PBE gives CaMnAsBi (I4/mmm) (+4.5% biaxial strain in the (001) plane) a strain component in the direction normal to (001) of -3.115 %.
PBEsol predicts that Co6WTa (P4/mmm) (-1.2% isotropic strain within the (001) plane) has a strain component in the direction normal to (001) of 1.123 %.
PBE+D3(BJ) gives α-SnO (P4/nmm) (+2.4% biaxial strain in the (001) plane) a strain component in the direction normal to (001) of -1.775 %.
PBEsol gives BiMg14LiO16 (P4/mmm) (+1% isotropic strain within the (001) plane) a strain component in the direction normal to (001) of -0.635 %.
PBE predicts that Hf2SrBaO6 (P4/mmm) (+1% isotropic strain within the (001) plane) has a strain component in the direction normal to (001) of -0.459 %.
PBEsol gives chalcopyrite copper indium selenide (+1% isotropic strain within the (001) plane) a strain component in the direction normal to (001) of -1.354 %.
PBEsol predicts that Zn5S4Te (I-4m2) (+1% biaxial strain in the (001) plane) has a strain component in the direction normal to (001) of -1.210 %.
PBE predicts that ZnIn2Te4 (I-4) (-0.8% biaxial strain in the (001) plane) has a strain component in the direction normal to (001) of 0.735 %.
PBEsol predicts that MnZn3 (P4/mmm) (+0.8% biaxial strain in the (001) plane) has a strain component in the direction normal to (001) of -0.841 %.
PBEsol predicts that CoFe3 (P4/mmm) (+1.5% biaxial strain in the (001) plane) has a strain component in the direction normal to (001) of -1.614 %.
r2SCAN gives Ru5Nb2Ta2Ti (P4/mmm) (+1.5% isotropic strain within the (001) plane) a strain component in the direction normal to (001) of -1.703 %.
r2SCAN gives Ti5CN4 (I4/m) (+0.8% isotropic strain within the (001) plane) a strain component in the direction normal to (001) of -0.416 %.
PBE gives RhIr (P4/mmm) (-0.75% isotropic strain within the (001) plane) a strain component in the direction normal to (001) of 0.617 %.
PBEsol predicts that AlCuAgCo (I-4m2) (-1% isotropic strain within the (001) plane) has a strain component in the direction normal to (001) of 1.360 %.
PBEsol gives PbZrS (P4/nmm) (-3% isotropic strain within the (001) plane) a strain component in the direction normal to (001) of 1.386 %.
PBE gives Na2Ti2Sb2O (I4/mmm) (+1.2% biaxial strain in the (001) plane) a strain component in the direction normal to (001) of -1.206 %.